MACE-MPA-0 (machine-learned potential) predicts that SrCa4O5 [C2/m] has a compression modulus of 103 GPa. MACE-MPA-0 (machine-learned potential) predicts that Fe5Ga7 [I4mm, #107] has a compression modulus of 95 GPa. DFT-PBEsol gives CsAgO [I4/mmm] a compression modulus of 25 GPa. DFT (LDA) gives CdTe [R3m, #160] a compression modulus of 45 GPa. Experiment gives CdTe (phase not stated) a bulk modulus of 42.4 GPa (298 K, adiabatic, from measured elastic constants). PET-OMat-S (machine-learned potential) predicts that NiZn2Cu5 [Pmmm] has a compression modulus of 135 GPa. MACE-MPA-0 (machine-learned potential) gives La6O6SeS2 [P-31m, #162] (on the lattice of Yb6O6SeS2) (remark: doubtful: it relaxed to a cell whose proportions differ from the given one's by over 8%) a compression modulus of 146 GPa. DFT-HSE06 predicts that Nb6MnIn [Pm-3, #200] has a compression modulus of 190 GPa. DFT-PBEsol gives SrHOBr [P63mc] a compression modulus of 37 GPa. DFT-PBEsol gives VMnFeZn [F-43m] (remark: doubtful) a compression modulus of 201 GPa. DFT-PBEsol gives LuGaF6 [R-3, #148] a compression modulus of 11 GPa. MACE-MPA-0 (machine-learned potential) predicts that MgRuNi2C [P4/mmm, #123] has a compression modulus of 174 GPa. DFT-r2SCAN gives wurtzite HgS [P63mc] a compression modulus of 58 GPa. Experimentally, HgS (phase not stated) has a bulk modulus of 68.6 GPa. SevenNet-0 (machine-learned potential) predicts that AsBi [C2/m, #12] has a compression modulus of 33 GPa. PET-MAD-S 1.6 (machine-learned potential) gives B7AlAs2Sb6 [Pm, #6] a compression modulus of 97 GPa. SevenNet-0 (machine-learned potential) gives Li2CdSn [Fm-3m, #225] (on the lattice of Li2CdGe) a compression modulus of 60 GPa. PET-OMat-S (machine-learned potential) predicts that Cu2GeSe3 [Cmc21, #36] has a compression modulus of 60 GPa. MACE-MPA-0 (machine-learned potential) predicts that Fe6PtPd [C2/m, #12] (C2/m order) has a compression modulus of 153 GPa. PET-OMat-S (machine-learned potential) gives Sr2IrPtSi2 [P-4m2, #115] a compression modulus of 62 GPa. EAM (force field) predicts that Ti4WCo [Cmmm] has a compression modulus of 143 GPa. PET-OMAD-S+D3(BJ) (machine-learned potential) predicts that HfPtSSe3 [Cm, #8] has a compression modulus of 57 GPa. PET-OMat-S (machine-learned potential) predicts that MnPdNi5 [Imm2, #44] has a compression modulus of 225 GPa. DFT-HSE06 predicts that SrCaPt6In4 [P6/mmm, #191] has a compression modulus of 119 GPa. DFT-PBEsol gives Cu5PtNi2 [I4/mmm, #139] a compression modulus of 199 GPa. DFT-HSE06 gives HfPd2In [P4/mmm, #123] a compression modulus of 124 GPa. SevenNet-l3i5 (machine-learned potential) predicts that HfTiF6 [Fm-3m, #225] (remark: doubtful: the cell is unstable against strain in DFT) has a compression modulus of 43 GPa. DFT-PBEsol gives Ca3SbBrCl2 [P4/mmm, #123] a compression modulus of 35 GPa. rVV10 gives PdSnBi [R-3m, #166] a compression modulus of 72 GPa. rVV10 predicts that CClN [R3m, #160] has a compression modulus of 12 GPa. DFT-PBEsol predicts that CrPt [Pmma, #51] (remark: not the ground state; doubtful) has a compression modulus of 296 GPa. DFT-PBEsol predicts that TaTi4W5 [P4/mmm, #123] has a compression modulus of 214 GPa. DFT-PBEsol gives LiGa6Al [P4/mmm] (at 10 GPa) a compression modulus of 102 GPa. r2SCAN+rVV10 gives Ti2Se3Te [R3m] a compression modulus of 36 GPa.